ZnCaFr$_{2}$I$_{6}$ [P$\bar{3}$m1, #164] by HLE16 => directionally averaged hole effective mass (harmonic mean) 1.726 m_0
Co$_{3}$CaB$_{2}$ [P6/mmm, #191] by PBEsol => product of resistivity and electron mean free path in the ab plane 23.81 10⁻¹⁶ Ω m², bulk resistivity × MFP, c direction 13.09 10⁻¹⁶ Ω m², polycrystalline Poisson's ratio ν (Hill average) 0.250, polycrystalline P-wave velocity 7.585 km s⁻¹, transverse elastic wave velocity in the polycrystal 4.381 km s⁻¹, Debye temperature (elastic) 662.7 K